GeHgRb2Se4 in No. 121, -1.5% equibiaxial strain in (100) | DFT-LDA | calculated smallest direct gap: 1.604 eV
BaMg2O3 in No. 71, at a pressure of 8 GPa | DD-r2SCANH | calculated smallest direct gap: 6.476 eV
Al4GeO8 in No. 12 | DFT-LDA | calculated smallest direct gap: 3.945 eV
B2NP in No. 122, -3.6% equibiaxial strain in (001) | B3PW91 | calculated smallest direct gap: 4.230 eV